Relaxed structures from a DFT study of Ti on Al's site in GaAlAs2 (P-4m2)

They can include metastable forms and reference structures, such as a clean host or a free molecule. Learned potentials proposed many of the starting structures, and made any amorphous part.

A periodic cell (Al11As24Ga12Ti, charge -3), relaxed in HSE06:
48
Lattice="-4.0142 -8.0284 -5.6691 4.0142 -8.0284 5.6691 -8.0284 4.0142 5.6691" pbc="T T T"
Al -6.022 -6.038 -2.87
Al -1.987 -10.007 -2.796
Ti -2.022 -6.014 -2.832
As -2.014 -12.049 -1.458
As -5.991 -8.019 -1.413
As -5.971 -4.04 -1.443
As -1.979 -8.075 -1.343
As -1.97 -3.955 -1.346
Ga -0.011 -12.062 -0.005
Ga -3.989 -12.049 0.032
Ga -8 -8.012 0.023
Ga -7.96 -4.007 0.009
Ga -3.972 -8.053 0.06
Ga 0.021 -8.073 0.058
Ga -3.967 -3.982 0.052
Ga 0.025 -3.961 0.06
As -0.081 -14.063 1.351
As 0.014 -10.087 1.446
As -8.024 -6.012 1.438
As -4.005 -6.015 1.431
As 0.01 -6.015 1.399
As -7.967 -2.011 1.381
As -4.032 -10.062 1.458
As -4.005 -1.981 1.461
As 0.03 -1.958 1.458
Al -1.992 -10.055 2.838
Al -6.004 -6.02 2.843
Al -1.976 -6.005 2.82
Al -6.016 -1.997 2.832
Al -1.979 -1.985 2.845
Al -6.03 -10.052 2.854
Al 2.015 -10.063 2.858
As -6.01 -8.033 4.241
As -1.968 -8.018 4.209
As 2.003 -8.026 4.203
As -1.985 -4.005 4.241
As -6.006 -12.058 4.257
As -6.01 -4.009 4.253
As -6.013 0.006 4.258
Ga -3.955 -8.051 5.668
Ga 0.03 -8.031 5.69
Ga 4.002 -8.025 5.66
Ga -3.992 -4.025 5.694
As -4.027 -6.041 7.088
As -0.034 -6.031 7.097
As -4.013 -2.004 7.085
Al -2.022 -6.025 8.506
Al -6.021 -2.007 8.481

A periodic cell (Al11As24Ga12Ti, charge -2, net moment 1 μB), relaxed in HSE06 with forces of up to 0.11 eV/Å left:
48
Lattice="-4.0142 -8.0284 -5.6691 4.0142 -8.0284 5.6691 -8.0284 4.0142 5.6691" pbc="T T T"
Al -6.014 -6.038 -2.864
Al -2.012 -10 -2.82
Ti -2.038 -6.018 -2.83
As -2.037 -12.031 -1.463
As -6.002 -8.019 -1.408
As -5.985 -4.042 -1.443
As -1.988 -3.953 -1.355
As -1.997 -8.08 -1.348
Ga -0.034 -12.07 -0.031
Ga -0.004 -8.057 0.041
Ga -8.02 -8.013 0.006
Ga -3.99 -8.049 0.046
Ga -7.982 -3.991 -0.015
Ga -3.987 -3.99 0.03
Ga 0.001 -3.968 0.042
As -0.078 -14.057 1.34
As -4.04 -10.066 1.444
As -0.012 -10.093 1.416
As -8.026 -6.004 1.421
As -4.004 -6.013 1.432
As 0.021 -6.013 1.406
As -7.98 -2.007 1.372
As -4.02 -1.982 1.447
As 0.004 -1.943 1.429
Al -2.013 -10.058 2.835
Al 1.985 -10.064 2.838
Al -6.013 -6.02 2.839
Al -1.978 -6.004 2.822
Al -6.042 -1.993 2.833
Al -2.003 -1.976 2.838
Al -6.039 -10.05 2.854
As -6.021 -8.032 4.242
As -1.974 -8.021 4.206
As 1.984 -8.044 4.203
As -6.03 -4.012 4.246
As -2.006 -3.996 4.237
As -6.02 -12.053 4.252
As -6.027 0.009 4.255
Ga -3.97 -8.059 5.642
Ga 3.984 -8.006 5.637
Ga 0.009 -8.023 5.682
Ga -4.018 -4.022 5.669
Ga -0.004 -4.024 5.681
As -4.035 -6.04 7.071
As -0.03 -6.024 7.104
As -4.015 -2.007 7.079
Al -2.037 -6.021 8.503
Al -6.023 -2.009 8.499

A periodic cell (Al11As24Ga12Ti, charge +1), relaxed in DD-RSH-CAM:
48
Lattice="-4.0142 -8.0284 -5.6691 4.0142 -8.0284 5.6691 -8.0284 4.0142 5.6691" pbc="T T T"
Al -6.042 -6.022 -2.817
Ti -2.006 -6.013 -2.814
As -2.003 -12.041 -1.429
As -6.028 -8.031 -1.435
As -2.012 -8.043 -1.426
As -6.034 -4.007 -1.431
As -2.009 -3.988 -1.415
Ga -4.051 -8.03 0.019
Ga -8.042 -4.048 -0.013
Ga -4.05 -4.012 0.02
As -0.003 -14.048 1.435
As -4.014 -10.04 1.427
As -0.008 -10.029 1.429
As -8.016 -6.031 1.427
As -4.008 -6.021 1.427
As -0.001 -6.021 1.438
As -8.033 -2.007 1.423
As -4.02 -2.005 1.433
As -0.009 -1.998 1.426
Al -6.026 -10.036 2.825
Al -2.014 -10.026 2.838
Al -10.032 -6.037 2.805
Al -6.013 -6.023 2.836
Al -2.008 -6.019 2.843
Al -2.011 -2.014 2.84
Al -6.016 -2.012 2.856
As -6.023 -12.041 4.228
As -6.026 -8.034 4.229
As -2.004 -8.028 4.244
As 2.001 -8.025 4.242
As -6.014 -4.022 4.241
As -2.007 -4.015 4.239
As -6.018 0.003 4.234
Ga -4.022 -7.999 5.649
Ga -8.021 -7.998 5.655
Ga -0.003 -8.029 5.676
Ga -8.001 -4.004 5.682
Ga -4.006 -4.015 5.67
Ga -0.001 -4.009 5.665
Ga -7.995 -0.003 5.686
Ga -4.015 -0.007 5.669
As -4.002 -6.022 7.096
As 0.004 -6.017 7.086
As -4.017 -2.009 7.091
Al -6.016 -6.001 8.476
Al -1.995 -6.021 8.5
Al -6.013 -2.004 8.501
Ga -4.009 -4.034 11.317

A periodic cell (Al11As24Ga12Ti, net moment 1 μB), relaxed in DD-RSH-CAM:
48
Lattice="-4.0142 -8.0284 -5.6691 4.0142 -8.0284 5.6691 -8.0284 4.0142 5.6691" pbc="T T T"
Al -6.017 -6.029 -2.858
Ti -1.998 -6.012 -2.817
As -2.011 -12.036 -1.451
As -6.006 -4.026 -1.456
As -1.995 -8.074 -1.365
As -6.011 -8.02 -1.43
As -2.005 -3.956 -1.359
Ga -4.01 -12.039 -0.008
Ga -4.022 -8.043 0.028
Ga -8.008 -4.035 -0.036
Ga -4.031 -3.987 0.025
Ga 0.021 -3.986 0.029
As -0.028 -14.047 1.369
As -4.021 -10.051 1.442
As 0.014 -10.053 1.434
As -8.022 -6.019 1.42
As -4.01 -6.013 1.425
As 0.016 -6.016 1.424
As -7.989 -2.016 1.356
As -4.015 -1.99 1.449
As 0.01 -1.978 1.44
Al -6.031 -10.042 2.836
Al -1.999 -10.037 2.83
Al -10.024 -6.01 2.833
Al -6.016 -6.019 2.83
Al -1.994 -6.01 2.822
Al -6.03 -2.001 2.833
Al -1.998 -1.999 2.842
As -6.022 -12.053 4.228
As -6.022 -8.027 4.226
As -1.987 -8.019 4.213
As 2 -8.028 4.221
As -6.022 -4.012 4.232
As -2.006 -4.011 4.234
As -6.028 0.004 4.237
Ga -8.038 -8.016 5.64
Ga -3.994 -8.02 5.633
Ga 0.004 -8.03 5.666
Ga -8.005 -4.03 5.696
Ga -4.014 -4.018 5.663
Ga -4.012 0.005 5.659
As -4.01 -6.032 7.083
As -0.002 -6.019 7.082
As -4.012 -2.005 7.08
Al -6.01 -6.025 8.502
Al -2.005 -6.025 8.492
Al -6.011 -2.003 8.497
Ga -4.023 -4.022 11.31

A periodic cell (Al11As24Ga12Ti, charge -1, net moment 2 μB), relaxed in DD-RSH-CAM:
48
Lattice="-4.0142 -8.0284 -5.6691 4.0142 -8.0284 5.6691 -8.0284 4.0142 5.6691" pbc="T T T"
Al -6.038 -6.034 -2.874
Al -1.995 -10.031 -2.804
Ti -2.007 -6.015 -2.827
As -2.028 -12.052 -1.452
As -5.999 -4.038 -1.458
As -2.006 -8.107 -1.353
As -6.009 -8.016 -1.417
As -1.996 -3.929 -1.352
Ga -0.033 -12.06 -0.017
Ga -4.003 -8.06 0.035
Ga -0.007 -8.066 0.025
Ga -8.03 -8.015 -0.006
Ga -7.99 -4.01 -0.02
Ga -4.006 -3.974 0.018
Ga -0.003 -3.964 0.03
As -0.083 -14.062 1.362
As 0.013 -10.069 1.438
As -8.026 -6.015 1.429
As -4.016 -6.01 1.421
As 0.009 -6.014 1.406
As -7.942 -2.007 1.36
As -4.037 -10.062 1.464
As -3.992 -1.985 1.46
As 0.029 -1.967 1.45
Al -1.998 -10.045 2.834
Al -6.017 -6.019 2.837
Al -1.994 -6.005 2.809
Al 1.999 -6.019 2.823
Al -6.012 -1.995 2.822
Al -1.979 -1.989 2.847
Al -6.044 -10.048 2.857
Al 2.003 -10.039 2.859
As -6.027 -8.027 4.241
As -1.987 -8.011 4.202
As 1.985 -8.018 4.21
As -6.031 -4.008 4.238
As -2.014 -4.009 4.234
As -6.036 0.003 4.246
As -6.025 -12.055 4.251
Ga -3.981 -8.038 5.643
Ga 3.979 -8.023 5.646
Ga -0.002 -8.03 5.668
Ga -4.024 -4.022 5.668
Ga -0.006 -4.016 5.67
As -4.032 -6.034 7.089
As -0.039 -6.023 7.093
As -4.018 -2.003 7.084
Al -2.034 -6.022 8.506

A periodic cell (Al11As24Ga12Ti, charge -3), relaxed in DD-RSH-CAM:
48
Lattice="-4.0142 -8.0284 -5.6691 4.0142 -8.0284 5.6691 -8.0284 4.0142 5.6691" pbc="T T T"
Ti -2.033 -6.029 -2.866
Al -1.987 -9.995 -2.796
Al -6.017 -6.009 -2.848
As -2.043 -12.03 -1.459
As -5.992 -8.018 -1.418
As -1.937 -8.033 -1.377
As -5.97 -4.032 -1.428
As -1.999 -4.013 -1.374
Ga -4.003 -12.053 0.047
Ga -0.044 -12.037 -0.026
Ga -3.938 -8.048 0.039
Ga -12.001 -4 0.012
Ga -7.931 -4.006 0.046
Ga -3.972 -3.992 0.063
Ga -0.03 -3.968 0.055
As -0.07 -14.016 1.365
As -8.023 -6.041 1.438
As -4.006 -6.017 1.44
As 0.022 -6.001 1.413
As -7.992 -1.986 1.402
As -4.024 -10.06 1.459
As 0.007 -10.101 1.45
As -4.009 -1.978 1.461
As 0.022 -1.968 1.456
Al -1.992 -10.08 2.841
Al -6.005 -6.004 2.84
Al -1.975 -5.976 2.817
Al -6.027 -2.017 2.84
Al -6.024 -10.07 2.853
Al 2.01 -10.095 2.864
Al -1.987 -2.011 2.853
As -6.033 -8.027 4.223
As -1.971 -8.014 4.183
As 2.044 -8.042 4.202
As -6.049 0.006 4.247
As -5.971 -12.052 4.259
As -5.985 -4.016 4.25
As -1.987 -4.007 4.257
Ga -3.982 -8.054 5.637
Ga 0.04 -8.03 5.661
Ga -7.974 -4.052 5.732
Ga -3.977 -4.032 5.717
Ga -4.021 0.007 5.665
As -4.03 -6.066 7.09
As -0.021 -6.039 7.106
As -4.011 -1.995 7.096
Al -2.024 -6.002 8.506
Al -6.019 -2.001 8.504

A periodic cell (Al11As24Ga12Ti, charge -3, net moment 2 μB), relaxed in DD-RSH-CAM:
48
Lattice="-4.0142 -8.0284 -5.6691 4.0142 -8.0284 5.6691 -8.0284 4.0142 5.6691" pbc="T T T"
Al -6.019 -6.005 -2.87
Ti -2.013 -6.026 -2.81
As -2.055 -12.047 -1.462
As -5.997 -8.012 -1.439
As -5.971 -4.04 -1.431
As -1.942 -8.118 -1.333
As -2.001 -3.935 -1.33
Ga -0.063 -12.059 -0.027
Ga -3.967 -8.055 0.037
Ga -7.93 -4.003 0.035
Ga -4.011 -12.051 0.052
Ga -3.993 -3.986 0.072
Ga -0.014 -3.965 0.059
As -0.081 -14.028 1.355
As -0.008 -10.109 1.445
As -8.016 -6.037 1.432
As -3.998 -6.023 1.438
As 0.024 -5.998 1.418
As -7.947 -1.985 1.375
As 0.025 -1.961 1.447
As -4.033 -10.058 1.461
As -4 -1.975 1.46
Al -2.004 -10.082 2.845
Al -5.999 -5.995 2.84
Al -1.97 -5.975 2.824
Al -6.013 -2.019 2.838
Al -1.981 -2.009 2.845
Al -6.029 -10.073 2.859
Al 1.999 -10.067 2.852
Al -10.018 -6.014 2.856
As -6.046 -8.026 4.219
As -1.971 -8.016 4.187
As 2.032 -8.031 4.203
As -6.044 0.007 4.241
As -5.973 -12.06 4.26
As -5.967 -4.009 4.259
As -1.984 -3.999 4.251
Ga -3.989 -8.057 5.622
Ga -7.995 -12.015 5.67
Ga 0.04 -8.027 5.668
Ga -7.949 -4.052 5.743
Ga -3.958 -4.028 5.73
Ga -4.014 0.009 5.656
As -4.034 -6.075 7.09
As -0.032 -6.033 7.105
As -4.006 -1.981 7.092
Al -2.028 -6.004 8.505
Al -6.01 -2.007 8.493

A periodic cell (Al11As24Ga12Ti, charge -2, net moment 1 μB), relaxed in DD-RSH-CAM:
48
Lattice="-4.0142 -8.0284 -5.6691 4.0142 -8.0284 5.6691 -8.0284 4.0142 5.6691" pbc="T T T"
Al -6.026 -6.035 -2.875
Al -1.999 -10.013 -2.804
Ti -2.016 -6.016 -2.828
As -2.031 -12.049 -1.467
As -5.987 -4.044 -1.453
As -6.005 -8.014 -1.421
As -2.003 -8.097 -1.342
As -1.996 -3.936 -1.343
Ga -0.034 -12.064 -0.026
Ga -4.002 -8.056 0.047
Ga -0.002 -8.067 0.038
Ga -8.021 -8.013 0.005
Ga -7.983 -4.001 -0.019
Ga -3.999 -3.98 0.039
Ga 0.001 -3.958 0.04
As -0.085 -14.058 1.34
As 0.004 -10.083 1.437
As -8.027 -6.006 1.426
As -4.009 -6.015 1.423
As 0.008 -6.011 1.39
As -7.949 -2.009 1.357
As -4.044 -10.066 1.455
As -4.01 -1.976 1.459
As 0.022 -1.956 1.452
Al -2.012 -10.056 2.839
Al -6.013 -6.017 2.838
Al -1.985 -6.001 2.815
Al -6.028 -1.991 2.835
Al -1.994 -1.983 2.848
Al -6.045 -10.054 2.859
Al 1.997 -10.055 2.855
As -6.025 -12.06 4.248
As -6.024 -8.029 4.232
As -1.987 -8.013 4.195
As 1.987 -8.024 4.197
As -6.03 -4.008 4.24
As -2.005 -4.005 4.231
As -6.03 0.011 4.251
Ga -3.977 -8.052 5.643
Ga 3.98 -8.017 5.644
Ga 0.001 -8.029 5.671
Ga -4.016 -4.019 5.672
Ga -0.001 -4.019 5.68
As -4.036 -6.039 7.079
As -0.035 -6.028 7.09
As -4.018 -2.004 7.081
Al -2.035 -6.024 8.502
Al -6.034 -2.006 8.484
